Calculations on the elementary step cyclo[CH2CH2CH2CH2CH]* → cyclo[CH2CH2CH2CHCH]* + H* on D0₂₃-type ZrAl3(110) with Al termination with harmonic transition-state theory on rev-vdW-DF2 (remark: this method missed its lab check on barriers) yield a log10 of the forward rate constant in s⁻¹ (200 °C) of 3.8, a log10 of the forward rate constant in s⁻¹ (300 °C) of 5.4, a log10 of the forward rate constant in s⁻¹ (400 °C) of 6.5 and a log10 of the backward rate constant in s⁻¹ (300 °C, per site at unit coverages) of 5.0.
With harmonic transition-state theory on rev-vdW-DF2, we obtain for CH3CCHCCH2* → CH3CCHCCH* + H* on the Al-terminated NiAl(100) surface (remark: this method missed its lab check on barriers) a log10 of the forward rate constant in s⁻¹ (200 °C) of 4.0, a log10 of the forward rate constant in s⁻¹ (300 °C) of 5.7, a log10 of the forward rate constant in s⁻¹ (400 °C) of 6.9 and a log10 of the backward rate constant in s⁻¹ (300 °C, per site at unit coverages) of 4.8.
Calculations on the reaction Co(Me-amd)2* → Co(Me-amd)* + Me-amd* on Si-terminated CoSi2(111) precovered with 5.4 CH3 per nm² (1.49 nm² cell, Me-amd: N,N'-dimethylacetamidinate) with harmonic transition-state theory on optB88-vdW//rev-vdW-DF2 (remark: the same calculation in rev-vdW-DF2 missed its lab check on clean surfaces' barriers; the surface itself rearranges; an adsorbed state may be short-lived; the barrier may be far too high, as the path may not begin at the reactant's lowest pose; the barrier may be far too high, as the top wasn't joined to the reactant; no saddle, as the path falls straight to the products; may be too fast, as any rise to the separated fragments isn't counted) yield a log10 of the forward rate constant in s⁻¹ (200 °C) of 10.6, a log10 of the forward rate constant in s⁻¹ (300 °C) of 11.0 and a log10 of the forward rate constant in s⁻¹ (400 °C) of 11.3.
With harmonic transition-state theory on r2SCAN+rVV10//rev-vdW-DF2, we obtain for the reaction NH3* → NH2* + H* on Ru(0001) precovered with 1.3 cod per nm² (1.59 nm² cell, cod: 1,5-cyclooctadiene) (remark: the same calculation in rev-vdW-DF2 missed its lab check on clean surfaces' barriers) a log10 of the forward rate constant in s⁻¹ (200 °C) of 1.4, a log10 of the forward rate constant in s⁻¹ (300 °C) of 3.4, a log10 of the forward rate constant in s⁻¹ (400 °C) of 4.8 and a log10 of the backward rate constant in s⁻¹ (300 °C, per site at unit coverages) of 0.5.